Formula & System & Functional & Result \\
\hline
wurtzite AlN co-doped with Mg (25% of cation sites) and Ta (12.5% of cation sites) & zero pressure, one Al$_{30}$Mg$_{12}$Ta$_6$N$_{48}$ SQS & r2SCAN+rVV10 & mean Born effective charge of Al (perpendicular to c) 2.63 e; mean Born effective charge of Al (along c) 2.73 e; mean Born effective charge of Ta (perpendicular to c) 3.75 e; mean Born effective charge of Ta (along c) 4.47 e; mean Born effective charge of Mg (perpendicular to c) 1.82 e; mean Born effective charge of Mg (along c) 2.03 e \\
polar orthorhombic (Pca21) HfO2 with Al on 6.25% of the cation sites and compensating vacancies on 1.56% of the O sites & (001) film at +1% biaxial strain, one quasi-random Hf30Al2O63 cell & r2SCAN+rVV10 & mean Born effective charge of Al 3.33 e; mean Born effective charge of Hf 5.15 e; mean Born effective charge of O -2.56 e \\
tetragonal (P42/nmc) phase of ZrO$_2$ doped with Al on 6.25% of cation sites, with 1.56% of the O sites vacant for charge compensation & epitaxially strained to the (001) plane of the polar phase at 0% biaxial strain, in its own lowest-energy orientation, single Zr$_{30}$Al$_2$O$_{63}$ SQS & r2SCAN+rVV10 & mean Born effective charge of Al 3.26 e; mean Born effective charge of Zr 5.33 e; mean Born effective charge of O -2.64 e \\
wurtzite AlN alloyed with In at 16.7% of the cation sites & zero pressure, one Al$_{40}$In$_8$N$_{48}$ SQS & r2SCAN+rVV10 & mean Born effective charge of Al (perpendicular to c) 2.56 e; mean Born effective charge of Al (along c) 2.69 e; mean Born effective charge of In (perpendicular to c) 2.64 e; mean Born effective charge of In (along c) 2.88 e; mean Born effective charge of N (perpendicular to c) -2.57 e; mean Born effective charge of N (along c) -2.72 e \\
wurtzite AlN co-doped with Zn (16.7% of cation sites) and Hf (16.7% of cation sites) & (0001) film, ε$_{xx}$ = ε$_{yy}$ = -3%, single SQS cell (Al$_{32}$Zn$_8$Hf$_8$N$_{48}$) & r2SCAN+rVV10 & mean Born effective charge of Al (perpendicular to c) 2.63 e; mean Born effective charge of Al (along c) 2.73 e; mean Born effective charge of Zn (perpendicular to c) 1.75 e; mean Born effective charge of Zn (along c) 1.93 e; mean Born effective charge of Hf (perpendicular to c) 3.69 e; mean Born effective charge of Hf (along c) 3.92 e \\
Al$_{0.67}$Sc$_{0.33}$N (wurtzite), Ge content 12.5% of cation sites, compensating cation vacancies 4.17% of cation sites & zero pressure, one Al$_{24}$Sc$_{16}$Ge$_6$N$_{48}$ SQS & r2SCAN+rVV10 & mean Born effective charge of Al (perpendicular to c) 2.67 e; mean Born effective charge of Al (along c) 2.73 e; mean Born effective charge of Sc (perpendicular to c) 3.03 e; mean Born effective charge of Sc (along c) 3.32 e; mean Born effective charge of Ge (perpendicular to c) 3.22 e; mean Born effective charge of Ge (along c) 3.46 e \\
polar orthorhombic (Pca21) Hf0.5Zr0.5O2 with Al on 12.5% of the cation sites and Nb on 12.5% of the cation sites & stress-free, one quasi-random Hf12Zr12Al4Nb4O64 cell & r2SCAN+rVV10 & mean Born effective charge of Al 3.40 e; mean Born effective charge of Hf 5.28 e; mean Born effective charge of Zr 5.31 e; mean Born effective charge of Nb 6.11 e; mean Born effective charge of O -2.58 e \\
wurtzite Al0.75Sc0.25N with compensating vacancies on 2.08% of the cation sites and compensating vacancies on 2.08% of the N sites & stress-free, one quasi-random Al35Sc12N47 cell & r2SCAN+rVV10 & mean Born effective charge of Al (perpendicular to c) 2.60 e; mean Born effective charge of Al (along c) 2.71 e; mean Born effective charge of Sc (perpendicular to c) 2.95 e; mean Born effective charge of Sc (along c) 3.36 e; mean Born effective charge of N (perpendicular to c) -2.69 e; mean Born effective charge of N (along c) -2.87 e \\